DFT results

| Compound | Symmetry | Method | Result |
|---|---|---|---|
| Tb7RhBr12 | R-3 | r²SCAN+rVV10 | bulk modulus 18 GPa |
| AlV₆W | Amm2, No. 38 | r2SCAN | calculated band gap with SOC 0.00 eV |
| MgSe | P42/mnm | r²SCAN+rVV10 | NN Mg–Se separation 2.55 Å |
| AsFe₈ | I4/mmm, No. 139 | r2SCAN | Re ε_r at 633 nm wavelength -4.2; ε″(633 nm) 22 |
| ordered SrZr₀.₂₅Ti₀.₇₅O₃ | Pmmm, No. 47 | r2SCAN | mean atoms-in-molecules (AIM) basin volume for Sr 16.0 Å^3; mean atoms-in-molecules (AIM) basin volume for Zr 9.3 Å^3; mean atoms-in-molecules (AIM) basin volume for Ti 6.7 Å^3; mean atoms-in-molecules (AIM) basin volume for O 13.1 Å^3 |
| Fr2InAmI6 | Fm-3m | r²SCAN+rVV10 | formation enthalpy -1.34 eV/atom |
| Na4AgBr5 | R-3m | r²SCAN+rVV10 | energy offset between the first and second valence bands 0.00 eV |
| N₅NpTa₂ | Cmcm, No. 63 | r2SCAN | unsigned on-site spin magnetic moment (Np, w/ SOC) 1.61 μ_B |
| CoNbSn | F4̄3m, No. 216 | r2SCAN | bulk modulus 169 GPa |
| C₁₀H₁₃NO₄ | P1̄, No. 2 | r²SCAN+rVV10 shifted to the HSE06 gap | zero-frequency electronic refractive index 1.67; high-frequency relative permittivity 2.78; index of refraction at 589 nm 1.70; double refraction at long wavelengths 0.291; optical anisotropy Δn (589 nm) 0.333; ν_d 28 |
| GaGeTe₃ | Cmc2₁, No. 36 | r²SCAN+rVV10 | mean atoms-in-molecules (AIM) basin volume for Ga 17.9 Å^3; mean atoms-in-molecules (AIM) basin volume for Ge 18.4 Å^3; mean atoms-in-molecules (AIM) basin volume for Te 37.3 Å^3 |
| HgMnO₈Se₂ | C2/m, No. 12 | r²SCAN+U | mean atoms-in-molecules (AIM) basin volume for Hg 19.2 Å^3; mean atoms-in-molecules (AIM) basin volume for Mn 9.9 Å^3; mean atoms-in-molecules (AIM) basin volume for Se 8.6 Å^3; mean atoms-in-molecules (AIM) basin volume for O 15.7 Å^3 |
| AlCo₂Mo | P4/mmm, No. 123 | r2SCAN | ε″ (interband, 3 eV) 25; ε″ (interband, 5 eV) 11 |
| C₃₀H₃₈S₁₂ | P1̄, No. 2 | r²SCAN+rVV10 shifted to the HSE06 gap | calculated absorption onset relative to the band gap 0.17 eV; threshold energy for direct absorption of 10 per micrometer 2.97 eV; optical absorption coefficient for vertical transitions at a wavelength of 589 nm 0.00 per μm; η_max of an ideal 0.5 μm thick solar cell (direct transitions only) 11.6 % |
| Ti2Ni9Pt | P4/mmm | r2SCAN | Ti 3d PDOS per atom integrated over occupied states 2.9; band center ε_3d − E_F of occupied Ti states -2.80 eV; Ni 3d PDOS per atom integrated over occupied states 8.8; band center ε_3d − E_F of occupied Ni states -2.05 eV; Pt 5d PDOS per atom integrated over occupied states 9.1; band center ε_5d − E_F of occupied Pt states -3.71 eV |
| GaPd₂Y₅ | I4/mcm, No. 140 | r2SCAN | formation enthalpy -0.64 eV/atom |
| Gd₄N₂Se₃ | C2/m, No. 12 | r2SCAN | hull distance 0.0 meV atom⁻¹; cohesion energy 5.74 eV/atom; D_calc 6.99 g/cc |
| Al9CrO12(BO3)2 | P1 | r²SCAN+U | effective electron mass at 4° to the a direction 9.9 m0; electron effective mass m_e* (5° off the b-axis) 22 m0 |
| LaRhScSi₂ | I4̄m2, No. 119 | r2SCAN | absorption cross section per unit volume of a small sphere in water from 400 to 700 nm 13 μm²/μm³; absorption cross section per unit volume of a small sphere in water from 700 to 1350 nm 5.6 μm²/μm³ |
| Ag₃S₆Sr₂U | C2/m, No. 12 | r²SCAN shifted to the HSE06 gap | zero-frequency electronic refractive index 2.54; high-frequency relative permittivity 6.44; index of refraction at 589 nm 3.08; double refraction at long wavelengths 0.161; optical anisotropy Δn (589 nm) 0.504; threshold energy for direct absorption of 1 per micrometer 2.04 eV |
| MnNi₂O₂₄P₆V₃ | P1, No. 1 | r²SCAN+U shifted to the HSE06 gap | zero-frequency electronic refractive index 1.96; high-frequency relative permittivity 3.85; index of refraction at 589 nm 1.62; double refraction at long wavelengths 0.128; optical anisotropy Δn (589 nm) 0.412; threshold energy for direct absorption of 1 per micrometer 1.61 eV |
| Ba₂Cu₄GaGe₃ | P4̄m2, No. 115 | r2SCAN | Ba 5p PDOS per atom integrated over occupied states 6.0; band center ε_5p − E_F of occupied Ba states -13.06 eV; Cu 3d PDOS per atom integrated over occupied states 9.7; band center ε_3d − E_F of occupied Cu states -3.11 eV; Ga 4s PDOS per atom integrated over occupied states 1.5; band center ε_4s − E_F of occupied Ga states -5.90 eV |
| Mo₄Nb₃V | Pmmm, No. 47 | r2SCAN | unscreened free-carrier plasma energy ħω_p 7.61 eV; smallest eigenvalue of the unscreened plasma frequency tensor 6.86 eV; lowest plasmon excitation energy 11.14 eV; localised surface plasmon Q factor (−ε_1/ε_2) for 633 nm light 0.10; solar energy absorption of an opaque layer 32 %; visible light transmittance of a 10 nm film 17 % |
| BaGa₂GeSe₆ (BGGSe) | C2/c, No. 15 | r²SCAN+rVV10 shifted to the HSE06 gap | zero-frequency electronic refractive index 2.45; high-frequency relative permittivity 5.99; index of refraction at 589 nm 2.66; double refraction at long wavelengths 0.151; optical anisotropy Δn (589 nm) 0.182; threshold energy for direct absorption of 1 per micrometer 2.47 eV |